DFT results

Q: What does r2SCAN+rVV10 give for S-covered Ir(100) at a coverage of 10.2 S atoms/nm², starting from the clean surface (1.18 nm² cell) (remark: from a provisional projection)?
A: The mean ICOHP of the intact Ir–Ir back bonds before modification, for surface Ir bonded to 2 S of the added atoms is -1.62 eV and the average back-bond ICOHP to Ir after surface modification (unbroken bonds, surface Ir with 2 added S) is -1.39 eV.